First-principles data

Within r²SCAN+U, NbCoRa2O6 in I4/mmm is found to have a maximum atomic magnetic moment μ_max of 2.93 Bohr magnetons, a magnetisation μ0M of 0.00 T and a lowest energy among non-FM spin configurations, referenced to FM of -21 meV per magnetic atom.
Within r²SCAN+U, CaFe2O4 (calcium ferrite) in Fd-3m is found to have a maximum atomic magnetic moment μ_max of 4.02 Bohr magnetons, a magnetisation μ0M of 0.00 T and a lowest energy among non-FM spin configurations, referenced to FM of -16.6 meV per magnetic atom. When CaFe2O4 (Pnma) is measured, the ordered moment is 4 μB (for Fe, 4.2 K).
Within r²SCAN, EuRh2P2 in I4/mmm is found to have a maximum atomic magnetic moment μ_max of 6.65 Bohr magnetons, a magnetisation μ0M of 0.00 T, an abs(P(EF)) of 0.0 % and a lowest energy among non-FM spin configurations, referenced to FM of -6 meV per magnetic atom.
Bi3Ca2Ba4 in I4/mmm was studied in r²SCAN, where its maximum atomic magnetic moment μ_max equals 0.08 Bohr magnetons, its magnetisation μ0M equals 0.01 T and its abs(P(EF)) equals 0.0 %.
VCrMnS3 in Cc was studied in r²SCAN, where its maximum atomic magnetic moment μ_max equals 4.19 Bohr magnetons, its magnetisation μ0M equals 0.00 T and its lowest energy among non-FM spin configurations, referenced to FM equals -178 meV per magnetic atom.
CoMnB in Cmcm was studied in r²SCAN, where its maximum atomic magnetic moment μ_max equals 2.64 Bohr magnetons, its magnetisation μ0M equals 1.82 T, its abs(P(EF)) equals 12 % and its lowest energy among non-FM spin configurations, referenced to FM equals 48 meV per magnetic atom.
Within r²SCAN+rVV10, ilmenite-type VMnO3 in P-1 is found to have a maximum atomic magnetic moment μ_max of 3.89 Bohr magnetons, a magnetisation μ0M of 0.00 T and a lowest energy among non-FM spin configurations, referenced to FM of -12 meV per magnetic atom.
Within HSE, Co2LiO4 in I41/amd is found to have a maximum atomic magnetic moment μ_max of 1.01 Bohr magnetons, a magnetisation μ0M of 0.19 T and a lowest energy among non-FM spin configurations, referenced to FM of 11 meV per magnetic atom.